Simulation summary

crystal & space group & case & method & remark & lowest principal value of the defect elastic dipole, q = +3, Fermi energy at the valence-band maximum (expansion positive) [eV] & middle of the three eigenvalues of the elastic dipole P, charge state q = +3, Fermi level pinned at the VBM, P > 0 for expansion [eV] & largest principal value of the elastic dipole tensor in charge state +3 with the Fermi level at the VBM (positive for lattice expansion) [eV] \\
\hline
4H-silicon carbide & - & pair made of a Si-on-C antisite and a Mg substitutional on Si, charge-state-specific ground-state geometry & DD-r²SCAN & not checked against measurements & 6.6 & 10.6 & 29.0 \\
monoclinic hafnium dioxide & P2$_{1}$/c & pair made of interstitial N and a Nb substitutional on Hf, charge-state-specific ground-state geometry & DD-r²SCAN & the pair may not be bound; the supercell may bias an open shell's anisotropy; not checked against measurements & -4.7 & 3.7 & 8.5 \\